Calculated properties

| compound | symmetry | system | theory | remark | result |
|---|---|---|---|---|---|
| MgO | Fm-3m | B on Mg's site next to Na on Mg's site, charge -1, spin 1/2, about Cs symmetry, nucleus: O with 6 Mg at 2.05 to 2.12 Å, 4.2 Å from the atom with the most spin, mean of 2 alike | DD-PBE0 on HSE06 geometries | - | ¹⁷O hyperfine coupling (Axx + Ayy + Azz)/3 -5.45 MHz; ¹⁷O dipolar hyperfine coupling T (A∥ = a_iso + 2T) -0.35 MHz; ¹⁷O NQCC -0.25 MHz; Voronoi atomic spin population ρ 0.003 electrons |
| gaseous GeCl2(NH2)2 | - | name: diaminodichlorogermane | binary-encounter-Bethe (BEB) theory on G0W0 levels//ωB97X-D3(BJ) | this method missed its lab check | maximum total electron-impact ionization cross section 15.3 Å² |
| α-quartz SiO2(0001) slab with geminal silanols at 9.7 per nm² | - | band of the O-H stretch of hydrogen-bonded OH bonded to Hf and Si (one mode per cell) at the reacting site after the step O-H* + HfCl4 → O-HfCl3* + HCl, slab model with a cell area of 1.4 nm² | r²SCAN+rVV10 | not checked against measurements; the product may have lower forms | IIR per cell (E ⊥ surface) 18 km/mol |
| amorphous oxide with a metal composition of In:Ga:Zn = 2:1:3 | - | O atom (bonded to 1 In and 3 Zn; 2.68 Å from the defect) at interstitial H (charge -1; as a hydroxyl; nearest metals Zn at 2.3 Å, Zn at 2.4 Å, Zn at 2.5 Å, Zn at 2.6 Å and In at 2.8 Å) | r2SCAN | such values missed their lab check; a learned potential made the glass; metals trap two of the electrons, and in HSE06 such forms are almost never as stable as charge +1; includes a lasting rearrangement of the glass | nuclear quadrupole coupling constant C_Q of ¹⁷O -1.26 MHz; η (EFG) 0.75 |
| 2H-AlN | - | pair made of a Be atom occupying an Al lattice site and a Mg atom occupying an Al lattice site, charge -1, spin 1/2, about Cs symmetry, nucleus: Mg with 4 N at 1.98 to 2.20 Å, part of the defect, 2.2 Å from the atom with the most spin | HSE06 | the isotropic part lacks core polarization | ²⁵Mg Fermi contact term a_iso 3.87 MHz; ²⁵Mg axial hyperfine parameter b (A∥ = a + 2b) -2.21 MHz |
| breaking of the Ge-Si bond in a cluster model of SiGe, GeH2(SiH3)-SiH3, on reaction with HF in the aqueous phase | - | no added explicit waters, c(etchant) = 1 mol dm⁻³, adduct-free direct pathway | ωB97M-V/SMD//B3LYP-D4 | this method missed its lab check | electronic energy ΔE of the prereaction complex referenced to the free reactants -6.6 kJ/mol; TS ΔEel vs. isolated reactants (Ge-F forming, Ge-Si breaking, H transfer) 170.0 kJ/mol; Eel(product complex) − Eel(separated reactants) -36.6 kJ/mol |
| hydroxylated α-Al2O3(0001) (15.3 bridging OH/nm²) | - | O atom (in C5O5W; bonded to C; 5.6 Å above the adsorbate-free surface's top heavy atom) of the adsorbed product of the step W(CO)6 → W(CO)5* + CO, at a coverage of 0.73/nm² | r²SCAN ΔSCF on r²SCAN+rVV10 geometries | its lab check passed, but had no case like this; the product may have lower forms | O 1s binding energy (referenced to the vacuum level of the adsorbate-free surface, calibrated to one measured line) 536.89 eV; ΔBE(O 1s) vs. the substrate peak 2.64 eV; initial-state contribution to the O 1s core-level shift relative to the substrate peak 2.79 eV; O 1s XPS shift due to final-state effects, measured from the substrate's own peak -0.15 eV |
| amorphous InGaZnO4 with 6.9 OH/nm² | - | band of the Hf-O stretch of O bonded to Hf and In (mixed with the In-O stretch of O bonded to Hf and In; one mode per cell) at the reacting site after the step O-H* + O-HfCl3* → (O)2HfCl2* + HCl (earlier: HfCl4 binds at O-H and loses Cl as HCl), slab model with a cell area of 1.2 nm² | r²SCAN+rVV10 | one small patch, and a learned potential made the glass; the product may have lower forms | mean internuclear distance r of the bonds taking part in the stretch 1.869 Å; Cartesian spring constant between the bonded atoms along the internuclear axis 28.8 eV/Å²; contribution of the assigned motion to the band 61 % |
| Y-on-Al substitutional defect near the amorphous Al2O3/amorphous InGaZnO4 heterointerface | - | 0.5 Å into the amorphous InGaZnO4 from interface 2, at a site bonded to 4 O, Fermi level at the VBM of amorphous InGaZnO4, against hcp Y and fcc Al | r2SCAN | one site in one model; includes a wider rearrangement of the stack; not converged with the cell's size; not checked against measurements | E^f (q = 0) 0.10 eV |
| interfacial Ge in the Rh(111)/Ti-TiN(111) coincidence interface (Ti-terminated TiN) | - | 1.00 nm² of interface per solute atom, surface cell ratio 16:13, relative rotation 13.9°, residual TiN strain -0.4% / -0.4% | RPBE | not checked against measurements; an idealized interface, with no sites tried inside the TiN | lowest segregation energy, referenced to a substitutional site in bulk Rh (negative values favour segregation) -0.10 eV |
| amorphous carbon-doped silicon oxide (SiCOH) with a methyl/Si molar ratio of unity (represented by Si22C22O33H66) | - | one Kr atom | transition-state theory on r²SCAN+rVV10 | not checked against measurements; the glass is a bond-switching model; uncertain by an order of magnitude or more; a real film may be far more permeable; in some cells the gas only turns or shifts at the saddle, or the top is approximate, as no saddle converged, or what the saddle joins is unconfirmed, or the barrier is only a lower bound for its path, or one of the path's saddles is unconfirmed, so the barrier may be too low | median log10 gas permeability over 5 cells (mol·m⁻¹·s⁻¹·Pa⁻¹, dilute limit, 25 °C) -19.7; median log10 gas permeability over 5 cells (mol·m⁻¹·s⁻¹·Pa⁻¹, dilute limit, 200 °C) -17.6; median log10 gas permeability over 5 cells (mol·m⁻¹·s⁻¹·Pa⁻¹, dilute limit, 400 °C) -16.5 |
| amorphous oxide with a metal composition of In:Ga:Zn = 1:1:4 | - | H atom (of a hydroxyl; nearest O at 1.002 and 1.60 Å; its O has Zn at 1.98 Å (which has 3 O), Zn at 2.01 Å (4 O), Zn at 2.15 Å (5 O)) at interstitial H (charge -1; as a hydroxyl; nearest metals Zn at 2.3 Å, Zn at 2.7 Å, Zn at 2.7 Å, Ga at 2.8 Å and In at 2.8 Å) | LAK on r²SCAN geometries | such values missed their lab check, which had only other elements; a learned potential made the glass; metals trap two of the electrons, and in HSE06 such forms are almost never as stable as charge +1; includes a lasting rearrangement of the glass | ²H QCC (C_Q) 0.185 MHz; η (EFG) 0.04 |